Calculated properties

- RhAl [Pm-3m], Sn diffusion via vacancies, substituting for Al, as a complex with a vacant Al site: DFT (r2SCAN) (remark: not checked against measurements) solute–vacancy binding energy (positive = attractive) 0.46 eV
- amorphous SiO2 with a monoclinic HfO2(001) overlayer, O atom (bonded to 3 Si at 1.73 to 1.89 Å; 5.3 Å from the defect's centre; 2.9 Å into the amorphous SiO2 from the interface) at an O vacancy (charge +2; 3.4 Å into the amorphous SiO2 from the interface) in a stack: PBEsol ΔSCF on HSE06 geometries (remark: atoms' shifts narrowly missed their lab check; one small model of the interface; atoms move off their sites) O 1s core-level shift (CLS) referenced to the same atom in the defect-free cell 2.73 eV, initial-state part of the defect-induced O 1s BE shift (same atom, with vs. without the defect) 3.17 eV, final-state component of the O 1s CLS vs. the same atom in the defect-free cell -0.44 eV
- interstitial H in amorphous In-W oxide (In:W = 5:1), mean over samples, Fermi level at the conduction band minimum, against ½H2: HISS (remark: a learned potential made the glass; the activation energy is too high, to judge by measurements on In-Ga-Zn oxides) ΔEf(min) + ΔEm(long-range) for charge state +1 0.83 eV
- Al(C2H5)(CH3)* → Al(C2H5)* + CH3* on D0₂₃ ZrAl3(110) (Al-terminated): harmonic transition-state theory on r²SCAN+rVV10//rev-vdW-DF2 (remark: the same calculation in rev-vdW-DF2 missed its lab check on barriers) log10 k_fwd (s⁻¹) at 200 °C 12.4, log10 k_fwd (s⁻¹) at 300 °C 12.4, log10 k_fwd (s⁻¹) at 400 °C 12.3, log10 of the reverse reaction rate per site in s⁻¹ at unit coverages and 300 °C 10.3
- H interstitial near the interface between Al2O3 and In-terminated InAs(001), 7.1 Å into the InAs from interface 1, the upper cation-terminated (001) face of InAs against Al2O3, bonded to 1 As at charge +1, bonded to 1 In at charge -1: TASK (remark: one site in one model; one charge is only metastable; its depth differs with its charge; the same calculation in HSE06 missed its lab check) Et − Ev (+1/-1), InAs 0.78 eV
- initially bare Ru(10-10), after adsorbing 13.1 S per nm², 0.92 nm² cell: r²SCAN+rVV10 (remark: a rebuilt layer, which a real surface needn't reach; r2SCAN+rVV10's magnetism here may be an artefact) mean net atomic charge (Bader) before modification, surface Ru that gains 2 added S neighbors -0.03 e, mean atoms-in-molecules (AIM) Bader charge after the modification for surface Ru having 2 added S in its coordination shell 0.22 e, mean Ru–Ru back-bond length before modification, for back bonds that stay intact, surface Ru bonded to 2 of the added S 2.640 Å, avg. Ru-Ru back bond length, modified surface, intact bonds, surface Ru with 2 added S 2.673 Å
- P6₃mc phase of GaN with 1.39% of its nitrogen atoms replaced by fluorine (6.1×10²⁰ cm⁻³), periodic neutral doping, host r2SCAN lattice, single mirror plane at the site, without spin-orbit coupling: DFT (r2SCAN) (remark: not checked against measurements; another form is close in energy, and other methods may prefer it) ratio of doped to pristine conduction band velocity where EF would lie with one electron per dopant, corrected for the array's zone folding 0.91, fraction of spectral weight remaining in the unfolded conduction band at the one-electron-per-dopant filling level 88 %, fluorine admixture in the conduction band at the level reached if each dopant gave one electron 0.5 %, host CB weight on the substitution site before doping (at EF for one electron per dopant) 0.9 %
- c-BN, (Be_B–Si_B) defect complex, charge 0, atom: Be with 4 N at 1.62 to 1.66 Å, part of the defect: r²SCAN ΔSCF (remark: such values missed their lab check, which had only other elements; functionals differ on Be's initial-state shifts) initial-state Be 1s binding-energy shift with respect to the Be_B defect with charge -1 0.87 eV, core-hole screening contribution to the Be 1s binding-energy shift with respect to substitutional Be_B with charge -1 0.01 eV